First-principles data

crystal  case  theory  remark  Gibbs energy barrier at 25 °C (largest rise from the reactants or any minimum reached first) [kJ/mol]  log10 of the Eyring rate per bond in s⁻¹ (25 °C, 1 mol/L of etchant)
aqueous cleavage of the Si-N bond of Si(OSiH3)3-NHSiH3 (a cluster model of silicon oxynitride) by HO2⁻ (keeping its O-O bond)  plus 3 explicit H2O, etchant conc. 1 M, proceeding associatively  PBE0-D3(BJ)/SMD//B3LYP-D4  this method missed its lab check; ωB97M-V's Si-N barriers are far below those from measured etch rates  37.9  6.2